formula; space group; system; method; remark; result
OH-terminated amorphous HfO2 (6.7 OH nm⁻²); -; "surface Hf atom (bonded to 7 O; 3.1 Å below the adsorbate-free surface's top heavy atom) beside intact adsorbed TiF4, coverage 0.84 per nm²"; r2SCAN on r2SCAN+rVV10 geometries; "one small patch, and a learned potential made the glass; partly dissociated, with a bond stretched by over 18%; a bond of the surface opens"; "ground-state Bader charge of Hf 2.70 e; final-state Bader charge of Hf, including the core-hole charge 2.85 e"
pristine TiN(100); -; one impact of a neutral 35 eV Ar atom, incident along the normal, on a line that passes 1.08 Å from N at the top and 1.12 Å from Ti 0.2 Å below the top, slab at 0 K, depths below the host's highest atom, negative above it; r2SCAN molecular dynamics; one trajectory, not a mean; "instantaneous penetration depth of the projectile at 30.2 fs -0.62 angstrom; instantaneous penetration depth of the projectile at 50.6 fs -0.30 angstrom; instantaneous penetration depth of the projectile at 104.2 fs -1.29 angstrom; instantaneous penetration depth of the projectile at 135.1 fs -2.57 angstrom; instantaneous penetration depth of the projectile at 149.7 fs -3.22 angstrom; instantaneous penetration depth of the projectile at 178.3 fs -4.52 angstrom"
W(110) without adsorbates; -; one impact of a neutral 50 eV Ar atom, incident at 30° from the normal, on a line that passes 1.73 Å from W at the top and 0.96 Å from W at the top, slab at 0 K; r2SCAN molecular dynamics; one trajectory, not a mean; "final kinetic energy of the remaining atoms after 568 fs 6.24 eV; potential energy change at the end of the simulation (568 fs) 6.91 eV; cumulative energy removed by heat-bath damping at the end of the run (t = 568 fs) 16.74 eV"
aluminum- and hydrogen-doped tetragonal HfO2 (space group P42/nmc) with Al on 3.12% of the cation sites and H on 1.56% of the anion sites; -; stress-free, one quasi-random Hf31AlO63H cell; DFT-LDA; "not checked against measurements; the tetragonal cell is distorted, and is tetragonal only on average"; calculated bandgap (counting any defect levels) 4.20 eV
reaction Si2H6* → 2 SiH3* on Si-terminated TaSi2(10-12) precovered with 7.9 CH3O per nm²; -; 1.53 nm² cell; harmonic transition-state theory on r2SCAN+rVV10//rev-vdW-DF2; "the same calculation in rev-vdW-DF2 missed its lab check on clean surfaces' barriers; the surface itself rearranges; the layer rearranges into a lower form than its reference; an adsorbed state may be short-lived; it may split as it lands; the layer has a lower arrangement that the search missed; counts from the reactant's rearranged layer; the top may be too high, as its layer is in a higher form than the reactant's; the search may have missed a lower arrangement of the layer; may include a further rebuilding of the surface"; "log10 k_fwd (s⁻¹) at 200 °C -7.2; log10 k_fwd (s⁻¹) at 300 °C -4.3; log10 k_fwd (s⁻¹) at 400 °C -2.2"
Al on Hf's site in a stack of amorphous HfO2 between TiN(001) electrodes; -; 3.2 Å from the electrode's outer plane at interface 1, in the amorphous HfO2, at a site bonded to 1 N + 5 O, 8.6×10¹³ per cm²; GGA-PBEsol; "one site in one model; the defect moves or rebonds away from this site; includes a wider rearrangement of the stack; only its sign was checked against measurements"; change in n-type Schottky barrier height, ΔSBH_n (positive with rising EWF) 0.20 eV
uncoated θ-TaN(0001) whose outermost layer is Ta; -; ordered monolayer of the phosphonic acid C8H19O3P (R-PO(OH)2 → RPO3H* + ½ H2, R = octyl); BEEF-vdW on rev-vdW-DF2 geometries; "this kind of calculation missed its lab check; at one density or more, a head's P has sunk onto the metal, so it's no plain phosphonate; at one density or more, a packing that reacted further is lower, so the layer may not last; at one density or more, a proton has passed between the heads, so the equation gives their average form"; surface coverage that minimizes the energy per molecule (out of 3.36, 3.84 and 4.48) 3.84 molecules/nm²
hexagonal La2O3; P-3m1; N on O's site next to Si on La's site, charge 0, on the O site with 4 La at 2.37 to 2.45 Å; r²SCAN; -; "net atomic charge from Bader analysis for one O atom 3.6 Å from the center of the defect -1.37 e; 2-atom average of the La net atomic charge (Bader) at 3.8 Å from the defect center 2.09 e; net atomic charge from Bader analysis for one La atom 4.0 Å from the center of the defect 2.10 e; net atomic charge from Bader analysis for one O atom 4.1 Å from the center of the defect -1.44 e; net atomic charge from Bader analysis for one O atom 4.3 Å from the center of the defect -1.40 e; 2-atom average of the La net atomic charge (Bader) at 5.7 Å from the defect center 2.09 e"
4H-SiC (P63mc) with Se on 2.78% of the Si sites (1.3×10²¹ cm⁻³); -; periodic array of neutral dopants, site beside 4 C (quasi-cubic), at the undoped r2SCAN lattice, site symmetry 3m; r²SCAN; "not checked against measurements; another form is close in energy, and other methods may prefer it"; "relative change in lattice parameter c on relaxing the cell 0.309 %; lattice strain perpendicular to the c axis upon cell relaxation 0.461 %; ratio of linear lattice strain to dopant concentration, ε/N 3.05 Å^3; calculated ΔEg from dopant-induced strain only 0.009 eV"
AlAs; F-43m, No. 216; Al primary knock-on atom (PKA), bonded to 4 As, 144-atom cell at 0 K, kicked about 3° off [110], 38° from pointing at a bonded neighbour, on a line that passes 0.2 Å from the Al atom 4.0 Å ahead, one trajectory after a recoil of 11.9 eV; r2SCAN molecular dynamics; -; "number of aluminum vacancies remaining 1; number of arsenic vacancies remaining 0.00; total number of atoms left in interstitial, off-lattice or antisite positions 1; like-atom replacement count 0.00; final PKA distance d_final from its starting site 4.8 angstrom"
zinc-blende BN; -; Si–Si defect pair (Si_B–Si_B), charge 0, atom: N with 2 B at 1.48 Å and 2 Si at 1.74 Å, 1.7 Å from the defect; HSE06 ΔSCF on r2SCAN geometries; such values missed their lab check; N 1s core-level shift relative to the perfect crystal -1.04 eV
periclase (MgO); -; Tc incorporated on the Mg sublattice, charge +1, spin 1, about D4h symmetry, nucleus: O with 1 Tc at 2.05 Å and 5 Mg at 2.14 to 2.19 Å, 2.05 Å from the atom with the most spin, mean of 2 alike; PBEsol on HSE06 geometries; -; "isotropic hyperfine parameter a for ¹⁷O -0.08 MHz; anisotropic ¹⁷O hyperfine coupling constant b (A∥ = a + 2b) 4.48 MHz; CQ(¹⁷O) -2.23 MHz; ∫(ρ↑ − ρ↓) dV over the atom's Voronoi cell 0.119 electrons"
aqueous conversion of [Bi(NH2OH)(OH)(H2O)6]²⁺ (distorted dodecahedral, singlet, ligand bound by 1 amine N, protonated at O on N) to [Bi(NH2OH)(OH)(H2O)5]²⁺ (pentagonal bipyramidal, singlet, ligand bound by 1 O on N, protonated at amine N); -; "balanced by liquid water; ligand, in any protonation state: hydroxylamine"; r2SCAN-D4/SMD//B3LYP-D4 with no outer waters; not checked against measurements; standard Gibbs energy change at 25 °C -18.7 kJ/mol
α-cristobalite SiO2(101) with a single-silanol density of 4.9 nm⁻²; -; "reaction O-SiH2(NMe2)* + H2O → O-SiH2(OH)* + HNMe2 (co-reactant's ligand exchange; following O-H* + SiH2(NMe2)2 → O-SiH2(NMe2)* + HNMe2; the grafted Si is bonded to one O of the surface), 1.63 nm² cell"; HSE06-D3(BJ)//r2SCAN+rVV10 with a CCSD(T) cluster correction; r2SCAN+rVV10 missed its lab check on barriers; "activation energy from the adsorbed state 0.75 eV; barrier height measured from the separated reactants 0.06 eV; activation barrier for the reverse reaction, starting from the adsorbed products 0.79 eV; overall barrier for reaction and desorption, taken as the largest uphill energy difference from any earlier to any later state 0.75 eV"
uncovered (0001) face of cobalt; -; "Co atom (in C11H10Co2O5; bonded to 5 C, and to 2 Co of the surface) of the adsorbed product of the step CCTBA → CO* + C11H10Co2O5* (CCTBA dissociates at its Co-C bond), coverage 1.19 per nm²"; PBEsol ΔSCF on r2SCAN+rVV10 geometries; "not checked against measurements; the product may have lower forms; less sure for a transition metal in a compound"; core-level Co 2p3/2 binding-energy shift (relative to Co bonded to 5 C and Co in gaseous CCTBA, after adding the adsorbate-free surface's work function) -2.63 eV
a-In–Ga–Zn–O with cation ratio In:Ga:Zn = 2:3:1; -; O atom (bonded to 2 In and 2 Ga at 1.87 to 2.59 Å), defect-free, quenched sample 3; r²SCAN; "such values missed their lab check; a learned potential made the glass"; "C_Q (e²qQ/h) of ¹⁷O 3.86 MHz; quadrupolar asymmetry parameter ηQ 0.67"
3C-SiC; -; native C interstitial, net spin 1 μB at charge +1 and 2 μB at charge 0; r²SCAN; "the spin is unsure; the carrier changes its orbital on the way; such barriers missed their lab check, and real ones can be far lower"; "electron capture barrier Eb (classical, CCD, initial charge state q = +1) 0.00 eV; ΔEb for e⁻ capture (Marcus), initial charge state +1 0.00 eV; Eb (Marcus), hole capture, q = 0 0.42 eV"
cubic ZnSe; -; vacancy–N defect pair (V_Se–N_Se), charge +1, Cs symmetry, local vibrational mode: the 2nd highest of 4; HSE06 at r2SCAN's lattice; the structure may be metastable in r2SCAN; harmonic vibrational frequency (64-site supercell, single k-point) 562 cm-1
gaseous P(SiH3)2; -; name: bis(silyl)phosphorus; binary-encounter-Bethe (BEB) theory on G0W0 levels//ωB97X-D3(BJ); not checked against measurements; electron ionization (EI) cross-section peak energy 56 eV
H-Ge(111) surface with each top Ge atom singly terminated; -; etch step (*Ge)GeCl3 + HF(g) → *GeH + GeCl3F(g) (HF breaking the last Ge-Ge back bond), 1.25 nm² cell; r2SCAN+rVV10; not checked against measurements; "adsorption energy E_ads before reaction (negative = exothermic) -0.28 eV; ΔE (separated reactants → separated products) 0.48 eV; adsorbed product complex energy with respect to the isolated reactants 0.22 eV; E_des of the gaseous product 0.26 eV"
cubic In2O3; -; F–C defect pair (F_O–C_O), charge 0, spin 1/2, about C1 symmetry, nucleus: In with 5 O at 2.15 to 2.33 Å and 1 C at 2.21 Å, 2.21 Å from the atom with the most spin; DD-PBE0 on HSE06 geometries; "this charge is never the stable one; the isotropic part lacks core polarization"; "Fermi contact hyperfine parameter a of ¹¹⁵In 15.1 MHz; ¹¹⁵In anisotropic HF coupling A_aniso (A∥ = A_iso + 2A_aniso) 15.6 MHz"
NH2O⁻ attack in aqueous solution that breaks the Si–Si bond of SiH-Si at a (111)-type corner of a ten-atom silicon cage passivated with hydrogen; -; 3 further explicit waters, etchant at 1 mol/L, associative path; ωB97M-V/SMD//B3LYP-D4; "this method missed its lab check; no saddle was found, so a constrained structure stands in for it"; Gibbs free energy of TS2 (Si–Si bond cleavage) relative to the separated reactants at 25 °C 40.4 kJ/mol
amorphous gallium zinc oxide with an atomic Ga:Zn ratio of 5:1; -; "O atom (bonded to 1 Ga and 2 Zn; 3.35 Å from the defect) at interstitial H (charge +1; as a hydroxyl; nearest metals Ga at 2.3 Å, Ga at 2.5 Å, Zn at 2.6 Å, Ga at 2.6 Å and Zn at 3.1 Å)"; r²SCAN; "such values missed their lab check; a learned potential made the glass"; "C_Q (e²qQ/h) of ¹⁷O 3.35 MHz; quadrupolar asymmetry parameter ηQ 0.39"
pre-reaction complex of the gas-phase silylation YCl3 + SiH2Cl2 → Y(SiHCl2)Cl2 + HCl; -; singlet; ωB97X-D3(BJ); -; "Y-Cl internuclear distance for the bond broken in going from reactants to products 2.46 angstrom; Mayer bond order for the yttrium–chlorine bond that undergoes cleavage in the reaction 0.96; H-Si internuclear distance for the bond broken in going from reactants to products 1.47 angstrom; Mayer bond order for the hydrogen–silicon bond that undergoes cleavage in the reaction 0.96; Y–Si separation for the bond created by the reaction 3.54 angstrom; Y-Si Mayer bond order (bond formed by the reaction) 0.00"